crystal & space group & theory & average Bader charge of Na [e] & average Bader charge of H [e] & average Bader charge of P [e] & average Bader charge of O [e] & average Bader charge of F [e] \\
\hline
Na2(HPO3F)2·5H2O & C2/c & r2SCAN+rVV10 & 0.90 & 0.63 & 3.88 & -1.40 & -0.84 \\